DFT results

ordered Cd0.25Zn0.75Te (space group No. 215)
functional: PET-OMat-S (machine-learned potential)
min. optical phonon freq. at Γ (imag. as negative): 42.07 1/cm

Hf1 In1 Ti2 (space group No. 47)
functional: DFT-HSE06
min. optical phonon freq. at Γ (imag. as negative): 98.20 1/cm

Br1 Pb1 Te1 Tl1 (space group No. 160)
functional: DFT-r2SCAN
min. optical phonon freq. at Γ (imag. as negative): 37.51 1/cm
average κL at 300 K: 0.401 W/(m·K)
κL perpendicular to c at 300 K: 0.424 W/(m·K)
c-axis κ_lat at 300 K: 0.354 W/(m·K)
mean κ_lat of the monoisotopic crystal at T = 300 K: 0.401 W/(m·K)

Al10 Nb1 W1 (space group No. 149)
functional: PET-OMat-S (machine-learned potential)
min. optical phonon freq. at Γ (imag. as negative): 134.1 1/cm

Al2BiSbO8 (space group Cmmm)
functional: MACE-MPA-0 (machine-learned potential)
min. optical phonon freq. at Γ (imag. as negative): 101.6 1/cm

Ba1 Br1 H3 Sr1 (space group No. 12)
functional: DFT-r2SCAN
min. optical phonon freq. at Γ (imag. as negative): 63.93 1/cm
average ε∞: 3.936
mean long-wavelength refractive index: 1.984

Al1 H3 Na3 Sb3 Sc2 (space group No. 146)
functional: DFT-r2SCAN
min. optical phonon freq. at Γ (imag. as negative): 43.25 1/cm

S1 Te1 W1 (space group No. 160)
functional: rev-vdW-DF2
min. optical phonon freq. at Γ (imag. as negative): 150.6 1/cm
average κL at 300 K: 28.19 W/(m·K)
κL perpendicular to c at 300 K: 40.65 W/(m·K)
mean κ_lat of the monoisotopic crystal at T = 300 K: 29.86 W/(m·K)

Cu1 Pt8 (space group No. 139)
functional: DFT-PBEsol
min. optical phonon freq. at Γ (imag. as negative): 97.38 1/cm

Al3 As5 B1 Ga1 (space group No. 160)
functional: DFT-PBEsol
min. optical phonon freq. at Γ (imag. as negative): 47.54 1/cm

ordered ZnS0.25Se0.25Te0.5 (space group No. 8), under uniaxial strain of +3% in the [010] direction, other dimensions fixed
functional: DFT-PBEsol
min. optical phonon freq. at Γ (imag. as negative): 48.95 1/cm

ordered ZrS0.5Se1.5 (space group No. 164)
functional: GFN1-xTB (tight binding)
remark: doubtful: it relaxed to a cell whose proportions differ from the given one's by over 8%
min. optical phonon freq. at Γ (imag. as negative): 42.56 1/cm

HfZrO4 (space group Cmmm), +1% biaxial strain in the (100) plane
functional: DFT-r2SCAN
min. optical phonon freq. at Γ (imag. as negative): 109.2 1/cm
average κL at 300 K: 16.34 W/(m·K)
mean κ_lat of the monoisotopic crystal at T = 300 K: 16.49 W/(m·K)

Al4 La1 Nb1 (space group No. 216), constrained to the ScNbAl4 lattice
functional: DFT-r2SCAN
min. optical phonon freq. at Γ (imag. as negative): 132.8 1/cm

Ag1 In1 Se2 (space group No. 166), +0.75% equibiaxial strain in (11-20)
functional: DFT-r2SCAN
min. optical phonon freq. at Γ (imag. as negative): 26.19 1/cm

LaAu2Cu2 (space group I4/mmm)
functional: DFT-HSE06
min. optical phonon freq. at Γ (imag. as negative): 47.48 1/cm

Hf3 P4 V1 (space group No. 156)
functional: PET-OMat-S (machine-learned potential)
min. optical phonon freq. at Γ (imag. as negative): 85.24 1/cm

ordered YAl0.5Ga0.5N2 (space group No. 12)
functional: DFT-r2SCAN
min. optical phonon freq. at Γ (imag. as negative): 101.0 1/cm
average ε∞: 7.551
mean long-wavelength refractive index: 2.748

Co2C (space group Pnnm), -2.4% uniaxial strain along [100]
functional: DFT-r2SCAN
min. optical phonon freq. at Γ (imag. as negative): 142.5 1/cm

Ag1 Al4 (space group No. 139)
functional: EAM (force field)
min. optical phonon freq. at Γ (imag. as negative): 79.03 1/cm

Mg2SeTe (space group I-42d)
functional: DFT-r2SCAN
min. optical phonon freq. at Γ (imag. as negative): 67.61 1/cm
average ε∞: 4.666
mean long-wavelength refractive index: 2.160
birefringence Δn (ne − no): 0.003

Na1 O8 W2 Y1 (space group No. 82), constrained to the NaBiW2O8 lattice
functional: DFT-r2SCAN
min. optical phonon freq. at Γ (imag. as negative): 85.80 1/cm

Au2 Y2 Zn1 (space group No. 65)
functional: DFT-HSE06
min. optical phonon freq. at Γ (imag. as negative): 63.26 1/cm

Ga1 K1 Te2 (space group No. 140)
functional: PET-OMAD-S (machine-learned potential)
min. optical phonon freq. at Γ (imag. as negative): 54.86 1/cm